Calculated properties

crystal, space group, functional, remark, volume [Å³/atom]
VTi3C4, Cmmm, PET-OMat-S (machine-learned potential), -, 9.9
PtAl, P2/m, PBEsol, doubtful: it relaxed to a cell whose proportions differ from the given one's by over 8%, 14.3
MoScV4, F-43m, optB88-vdW, -, 15.1
Ag2SSe3SiZn, Cm, PET-OMAD-S (machine-learned potential), -, 22.6